Calculated properties

Formula & Space group & Case & Method & Volume [Å³ per atom] \\
\hline
CoZn$_3$Te$_4$ & P$\bar{4}$2m, no. 111 & - & r2SCAN & 28.1 \\
In$_2$GaAsSb$_2$ & P$\bar{4}$m2, no. 115 & at 2 GPa & LDA & 28.7 \\
BaPtZn & P$\bar{6}$m2, no. 187 & - & BLYP & 28.2 \\
MgZn$_4$SSe$_4$ & R3m, no. 160 & at 4.5 GPa & PET-OMat-S (machine-learned potential) & 22.0 \\